orthorhombic CoCd2O4 (Fddd, #70), start: r²SCAN | spin-polarised G₀W₀@r²SCAN | energy separation from the CBM up to the lowest empty d state in one-shot GW on r2SCAN: 0.00 eV
monoclinic FeMnO3 (Cc, #9), start: r²SCAN | spin-polarised G₀W₀@r²SCAN | energy separation from the CBM up to the lowest empty d state in one-shot GW on r2SCAN: 0.00 eV
tetragonal iron phosphate (I-4, #82), start: r²SCAN | spin-polarised G₀W₀@r²SCAN | energy separation from the CBM up to the lowest empty d state in one-shot GW on r2SCAN: 0.00 eV
rhombohedral VCrLi2O4 (R-3m, #166) | spin-polarised G₀W₀@r²SCAN | energy separation from the CBM up to the lowest empty d state in one-shot GW on r2SCAN: 0.00 eV
orthorhombic cobalt chromate (Cmcm, #63), start: r²SCAN | spin-polarised G₀W₀@r²SCAN | energy separation from the CBM up to the lowest empty d state in one-shot GW on r2SCAN: 0.00 eV
CaMn2N2 (Immm), start: r²SCAN | spin-polarised G₀W₀@r²SCAN | energy separation from the CBM up to the lowest empty d state in one-shot GW on r2SCAN: 0.00 eV
calcite-type iron borate, start: r²SCAN | spin-polarised G₀W₀@r²SCAN | energy separation from the CBM up to the lowest empty d state in one-shot GW on r2SCAN: 0.00 eV
NaMnF4 (C2/m), start: r²SCAN | spin-polarised G₀W₀@r²SCAN | energy separation from the CBM up to the lowest empty d state in one-shot GW on r2SCAN: 0.00 eV
rhombohedral Rh2CrFeO6 (R3, #146), start: r²SCAN | spin-polarised G₀W₀@r²SCAN | energy separation from the CBM up to the lowest empty d state in one-shot GW on r2SCAN: 0.00 eV